- T2-MgAl₂C₂ (space group P-3m1, No. 164): DFT (LDA) theoretical minimum direct band gap 2.963 eV
- InAl₃Sb₄ (space group P-43m, No. 215), 3 GPa: evGW0@r²SCAN theoretical minimum direct band gap 1.532 eV